DFT results

| Crystal | Space group | System | Functional | Remark | Result |
|---|---|---|---|---|---|
| an isolated pair of neutral Rh and Xe atoms | - | lowest electronic state found | scalar-relativistic r²SCAN | - | highest occupied molecular orbital energy at a separation of 0.8 Å -1.80 eV; highest occupied molecular orbital energy at a separation of 0.9 Å -1.89 eV; highest occupied molecular orbital energy at a separation of 1 Å -3.46 eV; highest occupied molecular orbital energy at a separation of 1.1 Å -4.76 eV; highest occupied molecular orbital energy at a separation of 1.2 Å -5.58 eV; highest occupied molecular orbital energy at a separation of 1.3 Å -5.58 eV |
| gas-phase dissociation GeHEt3 → GeHEt2 + C2H5 | - | - | ωB97M-V//ωB97X-D3(BJ) | not checked against measurements | BDE at 0 K 3.22 eV |
| NH2 adsorbate on a bare α-Al2O3(0001) slab | - | coverage 0.73 per nm², intact | RPBE-D3//r²SCAN+rVV10 | not checked against measurements | adsorption energy E_ads (negative = exothermic) -1.64 eV |
| gas-phase reaction TaO(OEt)3 → TaO(OEt)2 + OEt | - | - | ωB97M(2)//PBE0-D3(BJ) | not checked against measurements | bond-breaking enthalpy at 298 K 478.7 kJ mol⁻¹ |
| CoSi2 | Fm-3m, no. 225 | fluorite-type structure, under a constant hydrostatic pressure of 4 GPa, in shear on (001) along [110], other stresses relaxed, stress and strain counted from the hydrostatic state | GGA-PBEsol | past the first instability in r2SCAN | Cauchy shear stress at 28% shear strain 23.3 GPa; Cauchy shear stress at 31.5% shear strain 25.8 GPa; Cauchy shear stress at 35% shear strain 26.5 GPa; Cauchy shear stress at 38.5% shear strain 25.7 GPa |
| neutral Ar atom interacting with a neutral V atom in vacuum | - | lowest electronic state found, relative to the separate atoms | scalar-relativistic LDA | not checked against measurements | pair potential V(r) at r = 0.2 Å 7969.8 eV; pair potential V(r) at r = 0.25 Å 5080.9 eV; pair potential V(r) at r = 0.3 Å 3336.8 eV; pair potential V(r) at r = 0.35 Å 2280.1 eV; pair potential V(r) at r = 0.4 Å 1606.3 eV; pair potential V(r) at r = 0.45 Å 1160.1 eV |
| wurtzite AlN with Sc on 33.3% of the cation sites, with the dopants filling whole columns along c | - | stress-free, Al32Sc16N48 cell | HSE | this method missed its lab check | computed band-gap energy (counting any defect levels) 4.59 eV |
| C2H2 adsorbed on Si-terminated HfSi(210) (axes b < c < a) | - | - | r²SCAN+rVV10//rev-vdW-DF2 | the same calculation in rev-vdW-DF2 missed its lab check | E_ads (negative if bound) -2.57 eV; reaction energy of formation from gaseous CH4 and gaseous H2 2.34 eV |